Computed values

When ordered Si0.5Ge0.5 (No. 8) is calculated with HSE06 hybrid DFT, the calculated smallest direct gap is 1.155 eV. When a 2D slab of gallium sulfide GaS (under an in-plane biaxial strain of +2.4%) is calculated with r²SCAN+SOC, the lowest optical phonon at the zone centre (negative if imaginary) is 73.36 cm⁻¹.